Simulation summary

With r²SCAN, we obtain for CsRb2As (Fm-3m) an atomic volume of 39.1 Å³/atom. With r²SCAN+U, we obtain for Cs4Mo2O7(O2) (P1) (spin-unpolarized) a ρ of 4.27 g/cm^3. With r²SCAN+rVV10, we obtain for CuHgInI6 (Cc) a computed smallest direct band-gap energy Eg,dir of 1.42 eV. With r²SCAN, we obtain for Ac2AgO4 (I4/mmm) a ρ of 9.16 g/cm^3, a decomposition energy (negative if stable) of 199 meV atom⁻¹, a cohesive energy of 5.55 eV/atom and a total DOS at the Fermi energy of 0.13 per eV per atom.